DFT results

| formula | case | theory | remark | ionization energy (adiabatic) [eV] |
|---|---|---|---|---|
| gaseous AlI3 | name: aluminium triiodide | r2SCAN-D4//ωB97X-D3(BJ) | - | 9.19 |
| gaseous HCO | name: formyl radical | CCSD(T)//ωB97X-D3(BJ) | - | 8.12 |
| gaseous SbH(SH) | name: hydrido(sulfanyl)antimony | ωB97M-V//ωB97X-D3(BJ) | not checked against measurements | 7.80 |
| gaseous NbCl4(PH3) | name: tetrachloro(phosphine)niobium | ωB97M-V//ωB97X-D3(BJ) | not checked against measurements | 7.60 |